| compound | space group | case | method | result |
|---|---|---|---|---|
| triclinic ordered Ga1.5Al0.5O3 | P-1 | - | HSE | formation energy -2.3 eV/atom |
| cubic carbon | Fd-3m | Tl_C defect | r²SCAN, against HSE06's band edges | donor level below the CBM 4.12 eV; acceptor ionization energy 2.15 eV; depth of the deepest CTL from the closest band edge 2.15 eV |
| monoclinic Ga2Mn3O8 | C2/m | - | r²SCAN | maximum on-site magnetic moment 3.20 Bohr magnetons; μ0M 0.00 T; E(lowest non-FM order) − E(FM) -27 meV per magnetic atom |
| monoclinic ZnAg2SiO4 | Pc | - | the study of doping limits (r²SCAN, against HSE06's band edges) | n-type pinning energy below the CBM 0.14 eV; p-type Fermi-level pinning energy above the valence-band maximum 0.86 eV |
| MgB2O4 | Pbcn | - | HSE | calculated Eg 7.1 eV |
| triclinic WV6BiSr4O22 | P1 | - | r²SCAN | formation energy -2.7 eV/atom |
| monoclinic MgTi2O10P2 | P21/c | - | r²SCAN | crystal density 3.27 g cm⁻³; energy relative to competing phases -12 meV atom⁻¹; cohesive energy 6.01 eV/atom |
| tetragonal Mo3Sr4O10 | I4/mmm | - | r²SCAN | maximum on-site magnetic moment 0.81 Bohr magnetons; μ0M 0.00 T; absolute DOS spin polarization at EF 0.00 % |
| tetragonal TaYGeH | P4/nmm | - | r²SCAN+rVV10 | mean atomic volume 16 Å³ per atom |
| tetragonal NiHfSi2 | P4/nmm | (113) surface plane, spin-restricted | r²SCAN | E_surf 1.8 J m-2 |
| PdGeSb | P21/c | (100) surface | r²SCAN | r2SCAN molecular adsorption energy of H2S -0.36 eV |
| trigonal ordered Mg0.8Cd0.2Se | P3m1 | (11-20) surface plane | r²SCAN+rVV10 | E_surf 0.6 J m-2 |
| tetragonal Bi2Ca2Sr2O | I4/mmm | - | HSE | net magnetization 0.0 μB/atom |
| orthorhombic Ni6MoNb | Pmm2 | - | r²SCAN | elastic shear modulus 91 GPa; modulus of elasticity in tension 243 GPa |
| orthorhombic InSc3S | Pnma | (011) surface plane | r²SCAN+rVV10 | work function 3.0 eV |
| CuHg2AlSe4 | I-4 | - | HSE | calculated minimum vertical gap between the valence and conduction bands 0.84 eV; calculated Eg (with SOC) 0.75 eV |